| crystal | case | method | remark | result |
|---|---|---|---|---|
| non-crystalline In-Zn oxide of metal composition In:Zn = 1:2 | O atom (bonded to 1 In and 2 Zn at 1.90 to 2.07 Å), melt-quench model no. 6, without defects | r2SCAN | such values missed their lab check; a learned potential made the glass | ¹⁷O NMR quadrupolar coupling parameter C_Q 5.34 MHz; asymmetry parameter η of the electric field gradient tensor 0.33 |
| a-InGaZnO (In:Ga:Zn = 10:1:1) | O atom (bonded to 3 In and 1 Zn; 3.13 Å from the defect) at an O vacancy (charge +2; the missing O was bonded to 4 In; nearest metals In at 2.0 Å, In at 2.2 Å, In at 2.3 Å, In at 2.3 Å and Ga at 3.4 Å) | LAK on r2SCAN geometries | such values missed their lab check; a learned potential made the glass | ¹⁷O NMR quadrupolar coupling parameter C_Q -1.45 MHz |
| non-crystalline In-Zn oxide of metal composition In:Zn = 1:3 | O atom (bonded to 2 In and 1 Zn; 3.59 Å from the defect) at an O vacancy holding one H (charge -1; as H on metal; the missing O was bonded to 3 In and 1 Zn; nearest metals In at 1.6 Å, In at 2.0 Å, Zn at 2.3 Å, In at 2.7 Å and In at 3.6 Å) | HSE06 on r2SCAN geometries | such values missed their lab check; a learned potential made the glass; it may ionize in a larger cell; metals trap two of the electrons, and in HSE06 such forms are almost never as stable as charge +1 | ¹⁷O NMR quadrupolar coupling parameter C_Q 5.13 MHz |
| amorphous In-Zn oxide (In:Zn = 2:1) | O atom (bonded to 3 In and 1 Zn; 3.04 Å from the defect) at an O vacancy holding one H (charge +1; as H on metal; the missing O was bonded to 4 In and 1 Zn; nearest metals Zn at 2.1 Å, In at 2.3 Å, In at 2.3 Å, In at 2.5 Å and In at 2.7 Å) | LAK on r2SCAN geometries | such values missed their lab check; a learned potential made the glass; the sign means little, as η is near 1 | ¹⁷O NMR quadrupolar coupling parameter C_Q -0.51 MHz |
| amorphous In-Ga oxide (In:Ga = 1:1) | O atom (bonded to 1 In and 2 Ga; 3.60 Å from the defect) at interstitial H (charge -1; as H on metal; nearest metals In at 1.8 Å, Ga at 2.9 Å, Ga at 3.0 Å, Ga at 3.2 Å and Ga at 3.3 Å) | LAK on r2SCAN geometries | such values missed their lab check; a learned potential made the glass; usually not the lowest form at this charge | ¹⁷O NMR quadrupolar coupling parameter C_Q 5.10 MHz |
| amorphous In-Ga-Zn oxide (In:Ga:Zn = 3:1:1) | O atom (bonded to 2 In, 1 Ga and 1 Zn; 3.22 Å from the defect) at an O vacancy holding one H (charge +1; as H on metal; the missing O was bonded to 3 In and 1 Zn; nearest metals In at 2.1 Å, In at 2.2 Å, Zn at 2.6 Å, In at 2.7 Å and Zn at 2.9 Å) | LAK on r2SCAN geometries | such values missed their lab check; a learned potential made the glass | ¹⁷O NMR quadrupolar coupling parameter C_Q -1.98 MHz |
| amorphous form of Ga₂O₃ | O atom (bonded to 3 Ga; 3.86 Å from the defect) at interstitial H (charge +1; as a hydroxyl; nearest metals Ga at 2.3 Å, Ga at 2.4 Å, Ga at 2.4 Å, Ga at 2.5 Å and Ga at 2.9 Å) | LAK on r2SCAN geometries | such values missed their lab check; a learned potential made the glass | ¹⁷O NMR quadrupolar coupling parameter C_Q 5.03 MHz |
| non-crystalline Ga-Zn oxide of metal composition Ga:Zn = 2:1 | O atom (bonded to 3 Ga; 2.51 Å from the defect) at an O vacancy with one H 2.8 Å away (charge -1; as H on metal; the missing O was bonded to 2 Ga and 1 Zn; the metals nearest to the vacant site are Ga at 1.5 Å, Ga at 1.5 Å, Zn at 2.6 Å, Ga at 3.5 Å and Zn at 3.5 Å) | r2SCAN | such values missed their lab check; a learned potential made the glass; metals trap two of the electrons | ¹⁷O NMR quadrupolar coupling parameter C_Q 4.85 MHz; asymmetry parameter η of the electric field gradient tensor 0.25 |
| amorphous form of InGaZnO₄ | O atom (bonded to 1 In, 1 Ga and 1 Zn; 3.07 Å from the defect) at an O vacancy with one H 2.2 Å away (charge -1; as H on metal; the missing O was bonded to 1 Ga and 2 Zn; the metals nearest to the vacant site are Zn at 1.6 Å, Ga at 1.7 Å, Zn at 1.7 Å, Zn at 2.7 Å and Zn at 3.3 Å) | r2SCAN | such values missed their lab check; a learned potential made the glass; it may ionize in a larger cell; metals trap two of the electrons, and in HSE06 such forms are almost never as stable as charge +1 | ¹⁷O NMR quadrupolar coupling parameter C_Q 5.19 MHz; asymmetry parameter η of the electric field gradient tensor 0.51 |
| non-crystalline In-Ga oxide of metal composition In:Ga = 3:1 | O atom (bonded to 3 In and 1 Ga; 1.98 Å from the defect) at interstitial H (charge +1; as a hydroxyl; nearest metals Ga at 2.2 Å, In at 2.6 Å, In at 3.0 Å, Ga at 3.1 Å and In at 3.2 Å) | HSE06 on r2SCAN geometries | such values missed their lab check; a learned potential made the glass | ¹⁷O NMR quadrupolar coupling parameter C_Q -2.68 MHz |
| a-InGaZnO (In:Ga:Zn = 1:1:2) | O atom (bonded to 1 In, 1 Ga and 2 Zn; 3.81 Å from the defect) at interstitial H (charge -1; as a hydroxyl; nearest metals Zn at 2.4 Å, Zn at 2.5 Å, Zn at 2.6 Å, Zn at 2.7 Å and In at 2.8 Å) | HSE06 on r2SCAN geometries | such values missed their lab check; a learned potential made the glass; it may ionize in a larger cell; metals trap two of the electrons, and in HSE06 such forms are almost never as stable as charge +1 | ¹⁷O NMR quadrupolar coupling parameter C_Q -2.13 MHz |
| a-InGaZnO (In:Ga:Zn = 1:2:1) | O atom (bonded to 3 In and 1 Zn at 2.08 to 2.19 Å), melt-quench model no. 7, without defects | r2SCAN | such values missed their lab check; a learned potential made the glass | ¹⁷O NMR quadrupolar coupling parameter C_Q 4.49 MHz; asymmetry parameter η of the electric field gradient tensor 0.27 |
| non-crystalline In-Ga oxide of metal composition In:Ga = 2:1 | O atom (bonded to 3 In; 3.87 Å from the defect) at an O vacancy (charge +2; the missing O was bonded to 1 In and 2 Ga; nearest metals Ga at 2.6 Å, In at 2.7 Å, In at 2.9 Å, Ga at 2.9 Å and Ga at 3.5 Å) | HSE06 on r2SCAN geometries | such values missed their lab check; a learned potential made the glass; includes a lasting rearrangement of the glass | ¹⁷O NMR quadrupolar coupling parameter C_Q 4.53 MHz |
| non-crystalline Ga-Zn oxide of metal composition Ga:Zn = 1:5 | O atom (bonded to 1 Ga and 3 Zn; 3.22 Å from the defect) at an O vacancy holding one H (charge +1; as H on metal; the missing O was bonded to 4 Zn; nearest metals Zn at 1.9 Å, Zn at 2.0 Å, Zn at 2.0 Å, Zn at 2.4 Å and Zn at 3.1 Å) | LAK on r2SCAN geometries | such values missed their lab check; a learned potential made the glass | ¹⁷O NMR quadrupolar coupling parameter C_Q 3.00 MHz |
| a-InGaZnO (In:Ga:Zn = 4:1:1) | O atom (bonded to 3 In; to 3 In and 1 Zn without the defect; 2.58 Å from the defect) at an O vacancy holding one H (charge +1; as H on metal; the missing O was bonded to 3 In; nearest metals In at 2.1 Å, In at 2.2 Å, In at 2.9 Å, In at 3.7 Å and In at 3.7 Å) | LAK on r2SCAN geometries | such values missed their lab check; a learned potential made the glass | ¹⁷O NMR quadrupolar coupling parameter C_Q 4.45 MHz |
| non-crystalline Ga-Zn oxide of metal composition Ga:Zn = 5:1 | O atom (bonded to 3 Ga; 2.50 Å from the defect) at an O vacancy with one H 2.0 Å away (charge -1; as H on metal; the missing O was bonded to 3 Ga; the metals nearest to the vacant site are Ga at 1.2 Å, Ga at 1.5 Å, Ga at 2.9 Å, Ga at 3.3 Å and Ga at 3.5 Å) | HSE06 on r2SCAN geometries | such values missed their lab check; a learned potential made the glass; metals trap two of the electrons; includes a lasting rearrangement of the glass; the sign means little, as η is near 1 | ¹⁷O NMR quadrupolar coupling parameter C_Q -5.15 MHz |
| a-InGaZnO (In:Ga:Zn = 2:1:3) | O atom (bonded to 1 In and 3 Zn; 3.43 Å from the defect) at an O vacancy (charge 0; the missing O was bonded to 2 In and 2 Zn; nearest metals In at 1.6 Å, Zn at 1.8 Å, In at 2.3 Å, Zn at 2.5 Å and Zn at 3.4 Å) | LAK on r2SCAN geometries | such values missed their lab check; a learned potential made the glass | ¹⁷O NMR quadrupolar coupling parameter C_Q 1.45 MHz |
| non-crystalline In-Zn oxide of metal composition In:Zn = 5:1 | O atom (bonded to 3 In and 1 Zn; 3.18 Å from the defect) at interstitial H (charge +1; as a hydroxyl; nearest metals In at 2.6 Å, In at 2.6 Å, In at 2.6 Å, In at 2.8 Å and Zn at 2.8 Å) | r2SCAN | such values missed their lab check; a learned potential made the glass; includes a lasting rearrangement of the glass | ¹⁷O NMR quadrupolar coupling parameter C_Q -2.29 MHz; asymmetry parameter η of the electric field gradient tensor 0.10 |
| a-InGaZnO (In:Ga:Zn = 2:3:1) | O atom (bonded to 1 In, 2 Ga and 1 Zn; 3.74 Å from the defect) at an O vacancy with one H 5.5 Å away (charge +1; as H on metal; the missing O was bonded to 1 In and 2 Ga; the metals nearest to the vacant site are Ga at 1.8 Å, Ga at 2.1 Å, In at 2.3 Å, Ga at 2.8 Å and Ga at 3.3 Å) | r2SCAN | such values missed their lab check; a learned potential made the glass | ¹⁷O NMR quadrupolar coupling parameter C_Q 4.05 MHz; asymmetry parameter η of the electric field gradient tensor 0.60 |
| amorphous form of In₂O₃ | O atom (bonded to 4 In; 2.90 Å from the defect) at interstitial H (charge -1; as a hydroxyl; nearest metals In at 2.6 Å, In at 2.7 Å, In at 2.7 Å, In at 2.7 Å and In at 2.9 Å) | HSE06 on r2SCAN geometries | such values missed their lab check; a learned potential made the glass; it may ionize in a larger cell; metals trap two of the electrons, and in HSE06 such forms are almost never as stable as charge +1; the sign means little, as η is near 1 | ¹⁷O NMR quadrupolar coupling parameter C_Q -2.24 MHz |
| non-crystalline In-Ga oxide of metal composition In:Ga = 1:2 | O atom (neighbours Ga at 1.81 Å (which has 4 O), In at 2.08 Å (5 O), In at 2.26 Å (5 O); 2.54 Å from the defect) at an O vacancy (charge 0; the missing O was bonded to 2 In and 1 Ga; nearest metals Ga at 1.5 Å, In at 1.8 Å, In at 2.3 Å, Ga at 3.4 Å and Ga at 3.4 Å) | HSE06 on r2SCAN geometries | such values missed their lab check; a learned potential made the glass | ¹⁷O NMR quadrupolar coupling parameter C_Q 6.39 MHz; asymmetry parameter η of the electric field gradient tensor 0.40 |
| a-InGaZnO (In:Ga:Zn = 2:1:2) | O atom (bonded to 2 In and 1 Zn; to 2 In and 2 Zn without the defect; 3.80 Å from the defect) at interstitial H (charge +1; as a hydroxyl; nearest metals Zn at 2.5 Å, Zn at 2.6 Å, In at 2.8 Å, In at 2.8 Å and In at 3.2 Å) | r2SCAN | such values missed their lab check; a learned potential made the glass; includes a lasting rearrangement of the glass; the sign means little, as η is near 1 | ¹⁷O NMR quadrupolar coupling parameter C_Q 3.23 MHz; asymmetry parameter η of the electric field gradient tensor 0.90 |
| a-InGaZnO (In:Ga:Zn = 3:2:1) | O atom (bonded to 2 In and 1 Ga; 1.95 Å from the defect) at interstitial H (charge -1; as a hydroxyl; nearest metals Ga at 2.4 Å, In at 2.8 Å, In at 3.0 Å, In at 3.2 Å and Ga at 3.2 Å) | HSE06 on r2SCAN geometries | such values missed their lab check; a learned potential made the glass; it may ionize in a larger cell; metals trap two of the electrons, and in HSE06 such forms are almost never as stable as charge +1; includes a lasting rearrangement of the glass | ¹⁷O NMR quadrupolar coupling parameter C_Q 3.99 MHz |
| non-crystalline Ga-Zn oxide of metal composition Ga:Zn = 1:1 | O atom (bonded to 1 Ga and 2 Zn; 3.87 Å from the defect) at an O vacancy holding one H (charge -1; as H on metal; the missing O was bonded to 2 Ga and 1 Zn; nearest metals Ga at 1.4 Å, Ga at 2.0 Å, Zn at 2.0 Å, Ga at 3.3 Å and Ga at 3.5 Å) | LAK on r2SCAN geometries | such values missed their lab check; a learned potential made the glass; metals trap two of the electrons; includes a lasting rearrangement of the glass | ¹⁷O NMR quadrupolar coupling parameter C_Q 4.44 MHz |
| amorphous In-Zn oxide (In:Zn = 1:1) | O atom (bonded to 2 In and 2 Zn; 2.98 Å from the defect) at an O vacancy (charge +2; the missing O was bonded to 2 In and 2 Zn; nearest metals In at 2.1 Å, In at 2.2 Å, Zn at 2.4 Å, Zn at 2.7 Å and Zn at 3.3 Å) | HSE06 on r2SCAN geometries | such values missed their lab check; a learned potential made the glass | ¹⁷O NMR quadrupolar coupling parameter C_Q 2.26 MHz |
| non-crystalline Ga-Zn oxide of metal composition Ga:Zn = 1:2 | O atom (bonded to 4 Zn; 2.67 Å from the defect) at an O vacancy (charge +2; the missing O was bonded to 1 Ga and 3 Zn; nearest metals Zn at 2.1 Å, Zn at 2.3 Å, Zn at 2.5 Å, Ga at 3.1 Å and Zn at 3.3 Å) | LAK on r2SCAN geometries | such values missed their lab check; a learned potential made the glass; includes a lasting rearrangement of the glass | ¹⁷O NMR quadrupolar coupling parameter C_Q 3.49 MHz |
| amorphous In-Ga-Zn oxide (In:Ga:Zn = 1:1:4) | O atom (bonded to 3 In and 1 Zn; 3.16 Å from the defect) at an O vacancy with one H 4.2 Å away (charge -1; as H on metal; the missing O was bonded to 4 Zn; the metals nearest to the vacant site are Zn at 1.5 Å, Zn at 1.7 Å, In at 2.1 Å, Zn at 2.7 Å and Zn at 3.3 Å) | r2SCAN | such values missed their lab check; a learned potential made the glass; it may ionize in a larger cell; metals trap two of the electrons, and in HSE06 such forms are almost never as stable as charge +1 | ¹⁷O NMR quadrupolar coupling parameter C_Q 2.45 MHz; asymmetry parameter η of the electric field gradient tensor 0.53 |
| amorphous In-Ga oxide (In:Ga = 1:5) | O atom (bonded to 1 In and 2 Ga at 1.90 to 2.26 Å), defect-free, quenched sample 4 | HSE06 on r2SCAN geometries | such values missed their lab check; a learned potential made the glass | ¹⁷O NMR quadrupolar coupling parameter C_Q 1.92 MHz |
| a-InGaZnO (In:Ga:Zn = 5:1:6) | O atom (bonded to 2 In and 2 Zn; 3.07 Å from the defect) at an O vacancy holding two H (charge 0; as two H on metals; the missing O was bonded to 4 Zn; nearest metals Zn at 1.9 Å, Zn at 1.9 Å, Zn at 1.9 Å, Zn at 2.2 Å and Ga at 3.5 Å) | r2SCAN | such values missed their lab check; a learned potential made the glass | ¹⁷O NMR quadrupolar coupling parameter C_Q -1.52 MHz; asymmetry parameter η of the electric field gradient tensor 0.64 |
| a-InGaZnO (In:Ga:Zn = 1:3:2) | O atom (bonded to 1 In, 1 Ga and 2 Zn; 3.92 Å from the defect) at an O vacancy holding two H (charge 0; as two H on metals; the missing O was bonded to 2 Ga and 2 Zn; nearest metals Zn at 1.9 Å, Ga at 2.0 Å, Ga at 2.1 Å, Zn at 2.4 Å and Zn at 3.4 Å) | LAK on r2SCAN geometries | such values missed their lab check; a learned potential made the glass | ¹⁷O NMR quadrupolar coupling parameter C_Q 3.90 MHz |